Simulation summary

[DFT-r2SCAN] ordered Zn2Ga0.5Al0.5AsSe2 (C2, #5): formation energy = -0.7 eV/atom
[DFT-r2SCAN] tin germanide (Sn5Ge) (P4_2/n, #86): atomic volume = 34 Å3/atom
[DFT-HSE06] Y4As2Te3 (P-3m1, #164): calculated bandgap energy = 0.5 eV
[DFT-r2SCAN] scandium mercury boride (Sc5Hg2B8) (R-3m, #166), (0001) face: vacuum work function = 4.3 eV
[DFT-r2SCAN] intermetallic RhIr2 (P6_3/mmc, #194): formation energy = 0.0 eV/atom
[DFT-HSE06] yttrium cadmium oxide (Y2Cd5O8) (Immm, #71): calculated bandgap energy = 1.7 eV
[DFT-r2SCAN] sodium lanthanum thorium boride (NaLa2Th2B) (P-3m1, #164): ρ = 6.76 g/cm^3, E_hull (compound itself excluded from the hull) = 156 meV atom⁻¹, cohesive energy E_c = 4.48 eV/atom, total DOS at the Fermi energy = 0.81 per eV per atom
[DFT-HSE06] ordered PbZr0.4Ti0.6O3 (Pmm2, #25): atomic volume = 14 Å3/atom
[r²SCAN+rVV10] Hg3Cd2Be5Te10 (C2): modulus of elasticity in shear = 25 GPa, Young's modulus of elasticity = 64 GPa
[r²SCAN+rVV10] BaHgTe2 (Pa-3), (201) surface: surface energy γ = 0.4 J m⁻²
[r²SCAN+rVV10] calcium zinc titanium oxide (Ca2ZnTiO5) (Pnma, #62): modulus of elasticity in shear = 62 GPa, Young's modulus of elasticity = 164 GPa
[derived from HSE06, and from the study of self-trapping (r²SCAN, with the carrier's self-interaction removed), with any spin-orbit correction] sodium aluminum oxide (NaAlO2) (Cm, #8): calculated band gap (including any spin-orbit correction) minus the self-trapped hole level depth = 2.28 eV